First-principles data

BeMg3Te4 (space group Cm) (-1.5% uniaxial strain along [010]) was studied in r2SCAN, where its strain energy E<sub>s</sub> equals 1.049 meV per atom and its σ (uniaxial, tension positive) equals -0.738 GPa.
NaBrF<sub>2</sub> (space group P6<sub>3</sub>/mmc, no. 194) (pressure: 4 GPa) was studied in r2SCAN, where its a-axis lattice constant equals 3.589 Å, its c equals 11.66 Å, its crystal density equals 3.598 g/cm³, its average nearest-neighbor distance equals 2.051 Å, its shortest bond length from F to its first coordination sphere equals 1.976 Å and its longest F bond length in the first coordination shell equals 1.976 Å.